DFT results

crystal & space group & functional & remark & E$_{f}$ [eV per atom] \\
\hline
AuCoTi$_{6}$ & I4/mmm, no. 139 & r²SCAN-L & doubtful: it includes the strain energy of another functional's geometry & -0.1 \\